r2SCAN+rVV10 run on Ni-doped Ru(0001) with 0.25 ML Ni substituted in the surface layer (remark: the added element's arrangement is assumed) finished: work function φ = 5.01 eV